{"formula": "Ni-site S in the Σ5 (310)/[001] symmetric tilt GB of NiAl with the CsCl structure", "case": "1.29 at/nm² of solute", "xc": "PBEsol", "remark": "not checked against measurements", "segregation energy from the same sort of site in bulk NiAl (negative if bound) (most stable site) [eV]": -1.69}